Calculated properties

Compound; Symmetry; Case; Functional; Remark; Result
melt-quenched amorphous InGaZnO4 (quench rate 270 K/ps); -; "Ga atom (bonded to 5 O; 3.47 Å from the defect) at an O vacancy (charge 0; the missing O was bonded to 2 In and 2 Zn; nearest metals Zn at 1.5 Å, Zn at 1.9 Å, In at 1.9 Å, In at 2.4 Å and Ga at 3.5 Å)"; DFT-r2SCAN; "not checked against measurements; a learned potential made the glass; with the core hole its sign may differ"; "initial-state Ga 1s binding-energy shift (relative to its element's mean in the defect-free film) -0.14 eV; initial-state Ga 1s binding-energy shift (relative to the same atom without the defect) 0.13 eV"
sinoite (Si2N2O); -; interstitial Cu (Cu_i) diffusion, path: the lowest for long-range travel along one line, charge +1; DFT-r2SCAN; not checked against measurements; "lowest principal value of the saddle's elastic dipole less the ground state's orientation average (positive if it expands the crystal) 3.8 eV; middle principal value of the saddle's elastic dipole less the ground state's orientation average (positive if it expands the crystal) 3.9 eV; highest principal value of the saddle's elastic dipole less the ground state's orientation average (positive if it expands the crystal) 8.1 eV"
gaseous Zr(MeCp)2Me⁻; -; singlet, anion of: methylbis(methylcyclopentadienyl)zirconium; ωB97X-D3(BJ); a ground state's spin is unsure; "shortest Zr-C distance (center to ligand) 2.355 Å; longest Zr-C distance (center to ligand) 2.556 Å; C-Zr-MeCp angle 110 degrees; MeCp-Zr-MeCp angle 140 degrees"
methylated a-SiO2 representing SiOCH, with surface densities of 2.8 nm⁻² for Si-CH3 and 1.4 nm⁻² for OH; -; "reaction O-[C6H15Si]* + Ru(EtCp)2 → O-Ru(EtCp)* + [C6H15Si]EtCp (Ru(EtCp)2 = bis(ethylcyclopentadienyl)ruthenium) at a full inhibitor layer of butyl(dimethylamino)dimethylsilane (bound by SiMe2(nBu)(NMe2) + H* → SiC6H15* + C2H7N; 0.7 per nm²), lateral cell area: 1.45 nm²"; optB88-vdW//r2SCAN+rVV10; "not checked against measurements; a higher saddle may lie on the way; from a constrained structure, not a true saddle; one patch of a glass that a learned potential made; the slab may have a lower form"; "transition-state energy (relative to the separated reactants) 2.80 eV; activation barrier (from the adsorbed state) 3.69 eV"
H adatom on Ti(0001); -; -; transition-state theory on r2SCAN+rVV10 with PBEsol's prefactor; this method missed its lab check on barriers; "rate per path of hopping in the easiest direction (25 °C) 4.5e+08 s⁻¹; rate per path of hopping in the easiest direction (100 °C) 3.7e+09 s⁻¹; rate per path of hopping in the easiest direction (250 °C) 4.3e+10 s⁻¹; rate per path of hopping in the easiest direction (400 °C) 1.7e+11 s⁻¹"
SiO2 on Si(001) (model 2); -; Si dangling bond (backed by three Si, a model of the Pb1 centre) near the interface, 1.1 Å into the Si from interface 2, total charge 0, reaction: Si• + H2 → Si-H + H; DFT-r2SCAN; "one path at one site in one model; the released atom ends up bonded, not free; the same calculation in HSE06 missed its lab check"; "forward barrier 0.98 eV; reverse barrier 0.61 eV; reaction energy (final less initial state) 0.37 eV"
reactant complex of the gas-phase reaction Ru(C2H5)Cp(CO)2 + Si(O)(OSiH3)3 → Ru(C2H4)Cp(CO)2 + Si(OH)(OSiH3)3; -; "doublet; second reactant: a molecular model of a non-bridging oxygen, which is an Si-O radical; surface modeled: silica"; PW6B95-D3(BJ)//ωB97X-D3(BJ); not checked against measurements; enthalpy at 298 K relative to the separated reactants -110.7 kJ/mol
BH2OC(CH3)(CHC(CH3)(O)) adsorbed on the Ru (0001) facet; -; -; rev-vdW-DF2; -; "shortest bond from adsorbate B to surface Ru 2.13 Å; shortest bond from adsorbate H to surface Ru 1.76 Å; shortest bond from adsorbate O to surface Ru 2.05 Å; shortest bond from adsorbate C to surface Ru 2.19 Å; longest B-H bond length within the adsorbate 1.37 Å; B-O bond length within the adsorbate 1.43 Å"
fluorinated In2O3(111) surface of the bixbyite phase at a F coverage of 3.4 nm⁻²; -; ligand transfer F* + SOCl2 → Cl* + SOFCl, which hands Cl to a top In atom (originally bonded to 3 O and 3 F), lateral cell area of 1.78 nm²; r2SCAN+rVV10; "this method missed its lab check on barriers; a higher saddle may lie on the way; the barrier may be largely the molecule's release from another site"; "activation barrier (from the adsorbed state) 1.35 eV; transition-state energy (relative to the separated reactants) 0.36 eV; reverse barrier (from the adsorbed products) 0.15 eV"
Cu; Fm-3m; Cd substituting for Cu at an extrinsic stacking fault (ESF) on (111); DFT-r2SCAN; not checked against measurements; "segregation energy (on the site nearest the fault plane, negative if bound) -0.027 eV; segregation energy (on the lowest site near the fault, negative if bound) -0.030 eV"
amorphous In-Ga-Zn-O (In:Ga:Zn = 1:2:1); -; "O atom (neighbours Ga at 1.83 Å (which has 4 O), Ga at 1.90 Å (4 O), Zn at 2.08 Å (4 O); 2.48 Å from the defect) at an O vacancy (charge +2; the missing O was bonded to 1 In, 2 Ga and 1 Zn; nearest metals Ga at 2.4 Å, Zn at 2.5 Å, In at 2.5 Å, Ga at 2.8 Å and Ga at 3.6 Å), broadened by 1 eV, energy scale aligned to the experimental peak of ZnO"; LAK with a full core hole on r2SCAN geometries; "such values missed their lab check; a learned potential made the glass"; "onset of the O K-edge absorption (where the cross-section reaches 0.25 Mb) 532.41 eV; centroid of the O K-edge absorption (over 528 to 548 eV) 538.25 eV; peak energy of the O K-edge absorption (1st of 2 peaks) 535.7 eV; peak energy of the O K-edge absorption (2nd of 2 peaks) 545.1 eV"
anti-CdI2-type Ti2O; -; r2SCAN-optimized geometry; LAK + Boltzmann transport with a constant mean free path; "the same calculation in r2SCAN missed its lab check; a component's sign depends on the scattering that is assumed"; "ordinary weak-field Hall coefficient at 295 K (negative if electron-like) (field along a) -3.86 ×10⁻¹⁰ m³/C; ordinary weak-field Hall coefficient at 295 K (negative if electron-like) (field along c) 0.266 ×10⁻¹⁰ m³/C; ordinary weak-field Hall coefficient at 295 K (negative if electron-like) (averaged over directions) -2.48 ×10⁻¹⁰ m³/C"
RuAl; Pm-3m; unsupported 1.05-nm-thick nanosheet with (110) faces, made, 5 atomic planes, ordered array of 7.9 F adatoms per nm² on the upper surface, at 300 K, current flow in the [001] direction; PBEsol on rescaled r2SCAN geometries; "not checked against measurements; functionals differ widely on its moments"; "ballistic conductance per width 14.6 G₀/nm; ballistic conductance per cross-sectional area 1.07 ×10¹⁵ S/m²; ratio to the bulk's ballistic conductance per area 0.837; ratio to the bulk's conductivity (at the same constant relaxation time) 0.609; ratio to the clean film's ballistic conductance (along the same crystal direction) 0.915"
H-transfer step from adsorbed CH2OH to the Mo(110) surface, CH2OH* → HCHO* + H*; -; -; rev-vdW-DF2; -; "O-H distance in the transition state (breaking bond) 1.30 Å; magnitude of the transition state's imaginary frequency (rigid slab) 1376 cm-1; net Bader charge on the adsorbate in the transition state -0.76 e; zero-point correction to the forward barrier -0.18 eV"
monoclinic HfO2; -; Rh_Hf; DD-RSH-CAM; "less sure for a partly filled d or f shell; the carriers may be the host's own; a charge may not be stable"; "transition level above valence band (+3/+1) 1.10 eV; transition level below conduction band (+3/+1) 5.68 eV"
pair of neutral Na and Sn atoms in vacuum; -; lowest state found, E(AB) − E(A) − E(B); scalar-relativistic PBE0; not checked against measurements; "interaction energy (0.25 Å apart) 6104.5 eV; interaction energy (0.3 Å apart) 4032.2 eV; interaction energy (0.35 Å apart) 2813.5 eV; interaction energy (0.4 Å apart) 2011.3 eV; interaction energy (0.45 Å apart) 1450.9 eV; interaction energy (0.5 Å apart) 1064.1 eV"